| Crystal | Symmetry | Case | Method | Remark | Zero-phonon transition energy for electron capture by the q = 0 defect [eV] | d_FC (electron capture, initial charge state 0) [eV] | Mean phonon energy E_ph for capture of an electron by the 0 charge state [meV] | Lower limit of the Huang-Rhys parameter for electron capture at q = 0 | Classical ΔE_b for nonradiative electron capture at charge 0 [eV] | Emission peak energy for radiative electron capture in charge state 0 [eV] |
|---|---|---|---|---|---|---|---|---|---|---|
| cubic Ga3AlP4 | P-43m, #215 | Co_Al defect, an ordered alloy | DD-RSH-CAM | this method missed its lab check on levels | 2.13 | 0.13 | 32 | 4.0 | 7.64 | 2.00 |